First-principles data

(101) surface of α-cristobalite SiO₂ with a single-silanol density of 4.9 nm⁻², etch step (*O)3Si(CH3) + HF(g) → (*O)2SiF(CH3) + *OH (HF breaking the Si-O back bond), 1.63 nm² surface cell / HSE06-D3(BJ)//r2SCAN+rVV10 with a ωB97M-V cluster correction (remark: r2SCAN+rVV10 missed its lab check on barriers) / E_a (from the adsorbed state) 1.62 eV / TS energy relative to isolated reactants 1.03 eV / back-reaction barrier 0.46 eV
(2×1)-reconstructed Si(100) carrying one Cl on every dimer atom, etch step Cl2(g) → Cl (held as an anion, near the surface but with no covalent bond to it) + Cl (on the site's own Si and its neighbour Si), with the surface's Si-Si (the named bond) parted (the first reaction of Cl2 near the Si-Si dimer bond of (*Ge)2(*SiCl)SiCl; Ge in place of two of the site's Si neighbours), 1.18 nm² surface cell / HSE06-D3(BJ)//r2SCAN+rVV10 with a ωB97M-V cluster correction (remark: r2SCAN+rVV10 missed its lab check on barriers; another bond may react more easily) / E_a from the adsorbed state 0.99 eV / transition state energy with respect to the separated reactants 0.82 eV / transition-state energy relative to the final state, E_TS − E_FS 0.71 eV / max_(i<j) (E_j − E_i) along the reaction path 0.99 eV